Simulation summary

Task: estimate the RPBE at r²SCAN's lattice result for the O–Si complex (OP–SiGa) in zinc-blende GaP [F-43m, #216] (Cs-symmetric defect, net charge 0).
Answer: d(Si–O) at the defect (64-atom host supercell, 1 k-point) 1.642 Å